DFT results

wurtzite GaN (P63mc), Li on Ga's site; r²SCAN with HSE06 band edges (remark: a further charge may be stable); highest stable charge: 0.00 e; lowest stable charge: -2 e
cubic AlSb, sodium on the aluminum site; DD-RSH-CAM (remark: a further charge may be stable); highest stable charge: 0.00 e; lowest stable charge: -2 e
2H-WSe2, tin on the tungsten site; hybrid DFT (HSE06) (remark: a charge may not be stable); highest stable charge: 1 e
rocksalt MgO, silver interstitial; hybrid DFT (HSE06) (remark: a lower state may be missing; a charge may not be stable; the carriers may be the host's own; this method missed its lab check); highest stable charge: 3 e
tungstenite (WS2) (P63/mmc, hexagonal), tin on the sulfur site; hybrid DFT (HSE06); highest stable charge: 0.00 e; lowest stable charge: -2 e
ZrO2 (P42/nmc), Re on Zr's site; DD-RSH-CAM; highest stable charge: 3 e; lowest stable charge: -1 e
2H-MoS2 (P63/mmc), Au on Mo's site; r²SCAN+rVV10 with HSE06 band edges; highest stable charge: 1 e
monoclinic ordered In0.125Al0.875N (Cm, monoclinic), zinc on the aluminum site, alloy with ordered site occupancy, 4b crystallographic site with 4 adjacent nitrogen atoms, 1.90 Å away on average; DD-RSH-CAM (remark: a lower state may be missing; a further charge may be stable; this method missed its lab check); highest stable charge: 1 e; lowest stable charge: -1 e
cubic SrTiO3 (Pm-3m, cubic), lanthanum on the strontium site; r²SCAN with HSE06 band edges (remark: a further charge may be stable; this method missed its lab check); highest stable charge: 1 e; lowest stable charge: 0.00 e
tetragonal ordered Ge0.25Si0.75 (P-4m2, tetragonal), iron on the silicon site, ordered alloy, Wyckoff 2g, site coordination 2 Si + 2 Ge, d_avg = 2.38 Å; r²SCAN with HSE06 band edges (remark: a further charge may be stable; this method missed its lab check); highest stable charge: 0.00 e; lowest stable charge: -1 e
orthorhombic ordered Hf0.5Zr0.5O2 (Cmmm, orthorhombic), lead on the hafnium site; r²SCAN with HSE06 band edges; highest stable charge: 0.00 e; lowest stable charge: -2 e
zincblende GaAs (F-43m, cubic), fluorine interstitial; DD-RSH-CAM (remark: a lower state may be missing; this method missed its lab check); highest stable charge: 1 e; lowest stable charge: -1 e
rutile SnO2, cobalt on the tin site; DD-RSH-CAM (remark: the carriers may be the host's own; a charge may not be stable; a further charge may be stable; this method missed its lab check); highest stable charge: 3 e
β-MoSi2, arsenic interstitial; hybrid DFT (HSE06) (remark: a further charge may be stable; a lower state may be missing; this method missed its lab check); highest stable charge: 0.00 e; lowest stable charge: -1 e
alpha-Si3N4, barium on the silicon site, Wyckoff 6c, CN = 4 (N), d_avg = 1.74 Å; r²SCAN with HSE06 band edges (remark: a further charge may be stable); highest stable charge: 0.00 e; lowest stable charge: -2 e
sodium atom replacing tin in a free-standing 1T-SnS2 monolayer; dielectric-dependent range-separated hybrid r²SCAN (remark: a further charge may be stable); highest stable charge: 0.00 e; lowest stable charge: -2 e
rutile TiO2 (P42/mnm), Bi on Ti's site; DD-RSH-CAM (remark: this method missed its lab check); highest stable charge: 1 e; lowest stable charge: -1 e
monoclinic ordered Ga0.125Al0.875N (Cm, monoclinic), chlorine on the nitrogen site, ordered alloy, 4b site with 3 Al and 1 Ga nearest neighbors at an average distance of 1.90 Å; r²SCAN with HSE06 band edges (remark: a lower state may be missing); highest stable charge: 2 e; lowest stable charge: 0.00 e
h-BN (P63/mmc, hexagonal), arsenic on the nitrogen site; DD-RSH-CAM (remark: a charge may not be stable); highest stable charge: 2 e
alpha-Al2O3 (R-3c), interstitial N; DD-RSH-CAM (remark: a lower state may be missing; a further charge may be stable; this method missed its lab check); highest stable charge: 3 e
bixbyite In2O3 (Ia-3), interstitial Ru; hybrid DFT (HSE06) (remark: a lower state may be missing; a further charge may be stable; a charge may not be stable; the carriers may be the host's own; this method missed its lab check); highest stable charge: 5 e
rhombohedral YOF, magnesium on the yttrium site; DD-RSH-CAM (remark: the carriers may be the host's own; a charge may not be stable; a further charge may be stable; this method missed its lab check); highest stable charge: 2 e
α-As2Te3 (C2/m), C on As's site, on the 4i site with 3 Te neighbours at a mean 2.67 Å; hybrid DFT (HSE06) (remark: a lower state may be missing; this method missed its lab check); highest stable charge: 1 e; lowest stable charge: 0.00 e
cubic ordered In0.75Al0.25As (P-43m, cubic), cobalt interstitial, alloy with an ordered atomic arrangement; hybrid DFT (HSE06) (remark: a lower state may be missing; a charge may not be stable; a further charge may be stable; this method missed its lab check); highest stable charge: 2 e